Calculated properties

compound, space group, case, functional, remark, result
the reaction CH3CCH* → CH3C* + CH* on Co/Si-terminated CoSi2(110), -, -, RPBE//rev-vdW-DF2, not checked against measurements, reaction energy (each species adsorbed separately) 0.28 eV
PtSi, Pnma, "MnP-type structure, axes b < a < c, in shear on (010) along [001], other stresses relaxed", r2SCAN, "in r2SCAN the structure is unstable, or nearly so, even before it's strained", true shear stress (at 1.4% shear strain) 1.32 GPa; true shear stress (at 3.5% shear strain) 3.26 GPa; true shear stress (at 7% shear strain) 6.21 GPa; true shear stress (at 10.5% shear strain) 8.60 GPa; true shear stress (at 14% shear strain) 9.92 GPa; true shear stress (at 17.5% shear strain) 10.1 GPa
corundum-type Ga2O3, -, gold at an interstitial site, r²SCAN with HSE06 band edges, a further charge may be stable; a lower state may be missing; the guest may have taken a host atom's site, highest stable charge 5 e
"Mg,Mo-codoped polar orthorhombic HfO2 (Pca2₁) with 6.25% Mg and 6.25% Mo on the cation sites", -, "stress-free, one quasi-random Hf28Mg2Mo2O64 cell, uniform polarization reversal with the polar and spacer layers swapping roles", r²SCAN+rVV10, not checked against measurements, "energy of the reversed state relative to the start, with the dopants left in place 4.2 meV per formula unit; spontaneous polarization (half the charge switched along c) 53.7 μC/cm²"
SiHI2 adsorbed on Ru/Si-terminated CsCl-type RuSi(110) precovered with 6.2 CO per nm², -, 0.97 nm² cell, rev-vdW-DF2, -, net Bader charge on the adsorbate 0.13 e; work function change on adsorption -0.20 eV; highest harmonic wavenumber of the adsorbate 2125 cm-1
amorphous phase of In-Ga-Zn-O with 1:2:1 cation stoichiometry, -, "O atom (neighbours Ga at 1.94 Å (which has 5 O), Ga at 1.98 Å (5 O), Zn at 1.99 Å (4 O), Zn at 2.48 Å (4 O); 2.53 Å from the defect) at an O vacancy (charge 0; the missing O was bonded to 1 In and 2 Zn; nearest metals Zn at 1.6 Å, In at 1.6 Å, Zn at 1.9 Å, Ga at 3.4 Å and Ga at 3.6 Å)", LAK with a full core hole on r²SCAN geometries, such values missed their lab check; a learned potential made the glass, shift of the onset of the O K-edge absorption (relative to the same atom without the defect) -0.68 eV; shift of the centroid of the O K-edge absorption (relative to the same atom without the defect) -0.16 eV
"elementary step SiHF* → SiF* + H* on the Si-terminated ZrSi2(021) surface, axes c < a < b", -, -, optB88-vdW//rev-vdW-DF2, "the same calculation in rev-vdW-DF2 missed its lab check; the barrier may be too low, as DFT didn't follow the whole path", activation barrier from the adsorbed reactant 0.25 eV
amorphous phase of In-Ga-Zn-O with 1:3:6 cation stoichiometry, -, "O atom (bonded to 2 Ga and 1 Zn; 3.94 Å from the defect) at interstitial H (charge +1; as a hydroxyl; nearest metals Ga at 2.4 Å, Ga at 2.5 Å, Zn at 2.6 Å, Zn at 2.7 Å and Ga at 2.9 Å)", LAK on r²SCAN geometries, such values missed their lab check; a learned potential made the glass, quadrupole coupling C_Q of ¹⁷O 4.79 MHz